DFT results

Compound  Symmetry  System  Theory  Result
Mo3Nb2VS12  -  sheet, +3% biaxial strain in its plane  MS2  electron work function 6.20 eV
SrPbTi2S6  P4/mmm  at 3 GPa  AM05  DOS within ~0.2 eV of E$_F$ 0.299 states/eV per atom
InGa2N3  Imm2  -  DFT-PBEsol  theoretical smallest direct gap 0.471 eV
Br$_2$PPb$_2$Rb  P-6m2  +2% biaxial strain in the (0001) plane, other dimensions held  DFT-PBE  minimum optical phonon frequency ω$_{min}$ at the Γ point (imaginary modes negative) 25.52 1/cm